La2FeRuSi2 in P-4m2 / DFT (r2SCAN) / log moment slope with log volume 0.83 / hydrostatic bulk modulus 57.6 GPa
Ti3Si in I-4, no. 82 / DFT (r2SCAN) / log moment slope with log volume 10.4 / hydrostatic bulk modulus 129 GPa
Au8Cr in I4/mmm, no. 139 / DFT (r2SCAN) / log moment slope with log volume 0.12 / hydrostatic bulk modulus 147 GPa
Au3Pd2Mn2 in C2/m, no. 12 / DFT (r2SCAN) / log moment slope with log volume 0.32 / hydrostatic bulk modulus 144 GPa
Cu2Mg(PO4)2 in P1 / DFT (r2SCAN) / log moment slope with log volume 0.08 / hydrostatic bulk modulus 83.1 GPa
Zn3Co2Y2 in C2/m, no. 12 / DFT (r2SCAN) / log moment slope with log volume 1.44 / hydrostatic bulk modulus 88.4 GPa
Mg6Y3Ca in P21/m, no. 11 / DFT (r2SCAN) / log moment slope with log volume 0.24 / hydrostatic bulk modulus 38.5 GPa
Zr3Co8Pt in R3m / DFT (r2SCAN) / log moment slope with log volume 1.05 / hydrostatic bulk modulus 175 GPa
Ga2CuMn in P4/mmm, no. 123 / DFT (r2SCAN) / log moment slope with log volume 1.08 / hydrostatic bulk modulus 97.5 GPa
Ca4ZnAl in P4/mmm / DFT (r2SCAN) / log moment slope with log volume -7.67 / hydrostatic bulk modulus 26.0 GPa
Sn2Nb5Ti in P-4m2, no. 115 / DFT (r2SCAN) / log moment slope with log volume 7.09 / hydrostatic bulk modulus 158 GPa
InEu3O in Pm-3m, no. 221 / r2SCAN+rVV10 / log moment slope with log volume 0.09 / hydrostatic bulk modulus 52.3 GPa